First-principles data

Calculations on an unsupported (001) nanosheet comprising 6 cationic layers of orthorhombic Pca21-Hf0.5Zr0.5O2 (polar axis c, Hf and Zr in alternate planes, 1×2 cell, with 2 × (OH⁻ added on the positive face and H⁺ added on the negative face), doped with 1 La for Hf and 1 interstitial H per 53 Å² cell, dopants in the outermost cation layer at the polarization's negative face) with one-shot HSE06 on r²SCAN+rVV10 orbitals and geometries (remark: not checked against measurements) yield an E_sol (from H2O and hexagonal La2O3, releasing m-HfO2) of -2.076 eV per La.
Calculations on an isolated slab with 6 metal-atom layers built from bulk P42/nmc HfO2 in the (101) orientation (indexed on a 3.6 × 3.6 × 5.2 Å cell, bare, doped with 1 La for Hf and 1 F for O per 45 Å² cell, dopants in the outermost cation layer) with PBEsol on r²SCAN+rVV10 geometries (remark: not checked against measurements; the doped film is only metastable) yield a solution energy (taking up hexagonal La2O3 and HF and giving off monoclinic HfO2 and H2O) of -2.750 eV per La and a ΔE_vac(doped) − ΔE_vac(undoped) with ΔE_vac taken as dopant-side face minus far face of -0.48 eV.